adsorbed acacH (enol) on the bare ZrN(100) surface (coverage 0.73 × 10¹⁴ cm⁻², molecular state) was studied in vdW-DF2, where its length of the shortest adsorbate-to-surface O-Zr bond equals 2.14 angstrom.